DFT results

IrPt5 in C2/m; r2SCAN+SOC; computed bandgap energy: 0.00 eV
Pd3Nb2S8 in P-3m1; r2SCAN+rVV10; computed bandgap energy: 1.18 eV
Cu2CdSnTe4 in Aem2; DFT (LDA); computed bandgap energy: 0.00 eV
Mg2ZnCdO4 in P1, P1-ordered; rev-vdW-DF2; computed bandgap energy: 1.71 eV
CO in Pnma; DD-r2SCANH; computed bandgap energy: 12.10 eV
Ag7Zr6F31 in R-3, [11-20] axis strained uniaxially by +0.5%; hybrid DFT (HSE06); computed bandgap energy: 4.90 eV
Hf6NO in R-3; optB88-vdW; computed bandgap energy: 0.00 eV
Zr2Zn3Al3 in Pmmm, -1.5% (100) biaxial strain; GAM; computed bandgap energy: 0.00 eV